{"formula": "SbAs₃", "sg": "R3m, rhombohedral", "xc": "DFT (LDA)", "remark": "doubtful: the cell and its end members may not have kept one structure", "mixing energy relative to Sb and As in the R3̄m structure [meV/atom]": 12.51}
{"formula": "Sb₃As", "sg": "R3m, rhombohedral", "xc": "DFT (PBEsol)", "remark": "doubtful: it includes the strain energy of another functional's geometry", "mixing energy relative to Sb and As in the R3̄m structure [meV/atom]": 7.570}